Calculations on a 4-layer stack of InSe in AbbA BccB AbbA BccB stacking (anions in capital letters, lowest plane first, field D/ε0 applied along the stacking axis, positive bottom to top, atoms not allowed to move, steps give the vacuum over the slab relative to that under it, omitting the drop the field alone would produce) with HSE06 on r2SCAN+rVV10 geometries (remark: not checked against measurements) yield a potential step at an applied field of 0 V/nm of 0.3 mV and a potential step at an applied field of 2 V/nm of 5728.5 mV.